compound, case, functional, remark, shortest cell edge in the pseudocubic setting [Å], middle pseudocubic lattice parameter [Å], length of the longest pseudocubic cell edge [Å]
P21/c Hf0.5Zr0.5O2 with 3.12% of the cations replaced by Ge and 3.12% by Ce, "zero external stress, random alloy modelled by one Hf15Zr15GeCeO64 SQS", r2SCAN+rVV10, not checked against measurements, 5.122, 5.181, 5.323
Hf0.5Zr0.5O2 (polar orthorhombic Pca2₁) doped with Lu on 6.25% of the cation sublattice and charge-balanced by vacancies on 1.56% of O sites, "coherent with the (001) plane of the polar phase at -2% biaxial strain, in its own most stable orientation, one SQS supercell (Hf15Zr15Lu2O63)", r²SCAN, not checked against measurements, 4.960, 5.166, 5.294
"antipolar orthorhombic (Pbca) Hf0.5Zr0.5O2 doped with 3.12 cat.% Sr, charge-compensated by oxygen vacancies on 1.56% of the O sites", "coherent with the (001) plane of the polar phase at -3% biaxial strain, in its own most stable orientation, one SQS supercell (Zr16Hf15SrO63)", r²SCAN, not checked against measurements, 4.905, 5.119, 5.315
"antipolar orthorhombic (Pbca) ZrO2 doped with 3.12 cat.% Zn, charge-compensated by oxygen vacancies on 1.56% of the O sites", "coherent with the (111) plane of the polar phase at -2% biaxial strain, in its own most stable orientation, one SQS supercell (Zr31ZnO63)", r²SCAN, not checked against measurements, 5.018, 5.076, 5.233
"P21/c-phase ZrO2 doped with magnesium (3.12% of cations), with oxygen vacancies on 1.56% of oxygen sites for charge compensation and on another 1.56% without compensation", "zero external stress, random alloy modelled by one Zr31MgO62 SQS", r²SCAN, not checked against measurements, 5.157, 5.211, 5.327
antipolar Pbca Hf0.5Zr0.5O2 co-doped with 6.25% La and 3.12% Ce on the cation sublattice and charge-compensated by 1.56% vacancies on the O sublattice, "zero external stress, random alloy modelled by one Zr15Hf14La2CeO63 SQS", r2SCAN+rVV10, not checked against measurements, 5.056, 5.135, 5.275
Ga-doped monoclinic Hf0.25Zr0.75O2 (P21/c) with Ga on 6.25% of cation sites and charge-compensating vacancies on 1.56% of O sites, "zero external stress, random alloy modelled by one Zr23Hf7Ga2O63 SQS", DFT-LDA, not checked against measurements, 5.077, 5.139, 5.242
Sr/Nb co-doped orthorhombic Pbcn HfO2 with 6.25% Sr and 12.5% Nb on the cation sites, "zero external stress, random alloy modelled by one Hf26Nb4Sr2O64 SQS", r²SCAN, not checked against measurements, 4.937, 5.221, 5.702
ZrO2 (polar orthorhombic Pca2₁) doped with In on 6.25% of the cation sublattice and charge-balanced by vacancies on 1.56% of O sites, "coherent with the (111) plane of the polar phase at +2% biaxial strain, in its own most stable orientation, one SQS supercell (Zr30In2O63)", r2SCAN+rVV10, not checked against measurements, 5.110, 5.123, 5.322
"Y/W-codoped HfO2 in the antipolar Pbca phase, 6.25 cation% Y and 3.12 cation% W", "zero external stress, random alloy modelled by one Hf29Y2WO64 SQS", GGA-PBEsol, not checked against measurements, 5.006, 5.060, 5.227
non-polar orthorhombic (Pbcn) ZrO2 with Se on 3.12% of the anion sites, fully relaxed Zr32O62Se2 supercell, r2SCAN+rVV10, not checked against measurements, 5.074, 5.223, 5.648
Na-doped monoclinic ZrO2 (P21/c) with Na on 6.25% of cation sites and charge-compensating vacancies on 4.69% of O sites, "zero external stress, random alloy modelled by one Zr30Na2O61 SQS", r2SCAN+rVV10, not checked against measurements, 5.151, 5.211, 5.324
"antipolar orthorhombic (Pbca) ZrO2 doped with 6.25 cat.% Nd, charge-compensated by oxygen vacancies on 1.56% of the O sites", "coherent with the (111) plane of the polar phase at -2% biaxial strain, in its own most stable orientation, one SQS supercell (Zr30Nd2O63)", r2SCAN+rVV10, not checked against measurements, 5.022, 5.081, 5.247
antipolar Pbca HfO2 co-doped with 6.25% La on the cation sublattice and 3.12% H on the anion sublattice, "zero external stress, random alloy modelled by one Hf30La2O62H2 SQS", r²SCAN, not checked against measurements, 5.040, 5.100, 5.253
t-phase (P42/nmc) HfO2 with Mg dopants on 3.12% of cation sites and both compensating (1.56%) and uncompensated (1.56%) vacancies on the O sublattice, "zero external stress, random alloy modelled by one Hf31MgO62 SQS", HSE, "not checked against measurements; the tetragonal cell is distorted, and is tetragonal only on average", 5.061, 5.061, 5.172
antipolar orthorhombic (Pbca) HfO2 with Y on 3.12% of the cation sites and P on 3.12% of the cation sites, "stress-free, one quasi-random Hf30YPO64 cell", r2SCAN+rVV10, not checked against measurements, 4.998, 5.074, 5.239